Simulation summary

We ran scalar-relativistic r2SCAN on the Zn + Pt system (two neutral atoms in free space) (lowest-energy state found, ratio of the interatomic potential to the unscreened nuclear repulsion) (remark: not checked against measurements) and found that its screening function of the repulsive pair potential at 0.35 Å is 0.0846, its screening function of the repulsive pair potential at 0.4 Å is 0.0658, its screening function of the repulsive pair potential at 0.45 Å is 0.0521, its screening function of the repulsive pair potential at 0.5 Å is 0.0416, its screening function of the repulsive pair potential at 0.6 Å is 0.0262 and its screening function of the repulsive pair potential at 0.7 Å is 0.0167.
When the Rb + Pd system (two neutral atoms in free space) (lowest-energy state found, ratio of the interatomic potential to the unscreened nuclear repulsion) is calculated with scalar-relativistic r2SCAN (remark: not checked against measurements), the screening function of the repulsive pair potential at 1.3 Å is 0.00250, the screening function of the repulsive pair potential at 1.4 Å is 0.00169, the screening function of the repulsive pair potential at 1.5 Å is 0.00112, the screening function of the repulsive pair potential at 1.6 Å is 0.000712, the screening function of the repulsive pair potential at 1.8 Å is 0.000234 and the screening function of the repulsive pair potential at 2 Å is 1.23e-05.
We ran scalar-relativistic r2SCAN on the Kr + La system (two neutral atoms in free space) (lowest-energy state found, ratio of the interatomic potential to the unscreened nuclear repulsion) (remark: not checked against measurements) and found that its screening function of the repulsive pair potential at 0.8 Å is 0.0160, its screening function of the repulsive pair potential at 0.9 Å is 0.0115 and its screening function of the repulsive pair potential at 1 Å is 0.00862.
We ran scalar-relativistic r2SCAN on the Sr + Ir system (two neutral atoms in free space) (lowest-energy state found, ratio of the interatomic potential to the unscreened nuclear repulsion) (remark: not checked against measurements; lacks spin-orbit coupling, which matters here) and found that its screening function of the repulsive pair potential at 1.1 Å is 0.00369, its screening function of the repulsive pair potential at 1.2 Å is 0.00248, its screening function of the repulsive pair potential at 1.3 Å is 0.00164, its screening function of the repulsive pair potential at 1.4 Å is 0.00105, its screening function of the repulsive pair potential at 1.5 Å is 0.000642 and its screening function of the repulsive pair potential at 1.6 Å is 0.000361.
We ran scalar-relativistic r2SCAN on the Ti + As system (two neutral atoms in free space) (lowest-energy state found, ratio of the interatomic potential to the unscreened nuclear repulsion) (remark: not checked against measurements; r2SCAN's free Ti atom has a configuration that isn't the lowest in CCSD(T)) and found that its screening function of the repulsive pair potential at 1.5 Å is 0.00146, its screening function of the repulsive pair potential at 1.6 Å is 0.000862, its screening function of the repulsive pair potential at 1.8 Å is 2.81e-05 and its screening function of the repulsive pair potential at 2 Å is -0.000377.
When the F + Co system (two neutral atoms in free space) (lowest-energy state found, ratio of the interatomic potential to the unscreened nuclear repulsion) is calculated with scalar-relativistic r2SCAN (remark: not checked against measurements), the screening function of the repulsive pair potential at 0.4 Å is 0.109, the screening function of the repulsive pair potential at 0.45 Å is 0.0847, the screening function of the repulsive pair potential at 0.5 Å is 0.0663 and the screening function of the repulsive pair potential at 0.6 Å is 0.0420.
We ran scalar-relativistic r2SCAN on the Bi + Bi system (two neutral atoms in free space) (lowest-energy state found, ratio of the interatomic potential to the unscreened nuclear repulsion) (remark: not checked against measurements; lacks spin-orbit coupling, which matters here) and found that its screening function of the repulsive pair potential at 2 Å is 0.000101, its screening function of the repulsive pair potential at 2.2 Å is 6.75e-06, its screening function of the repulsive pair potential at 2.4 Å is -3.96e-05 and its screening function of the repulsive pair potential at 2.6 Å is -5.66e-05.
When the Te + Ba system (two neutral atoms in free space) (lowest-energy state found, ratio of the interatomic potential to the unscreened nuclear repulsion) is calculated with scalar-relativistic r2SCAN (remark: not checked against measurements), the screening function of the repulsive pair potential at 2.4 Å is -0.000105 and the screening function of the repulsive pair potential at 2.6 Å is -0.000207.